Computed values

1. scheelite LuVO₄, vanadium self-interstitial: r²SCAN with HSE06 band edges zero-phonon line energy E_ZPL for capture of a hole by the defect with charge +2 2.11 eV, relaxation energy for hole capture in charge state +2 0.61 eV, mean energy of the phonons coupled to hole capture by a centre of charge +2 64 meV, lower limit of the Huang-Rhys parameter for hole capture at q = +2 9.6, classical barrier for nonradiative hole capture in charge state +2 0.91 eV, PL band maximum ħω_max for radiative capture of a VBM hole in charge state +2 1.50 eV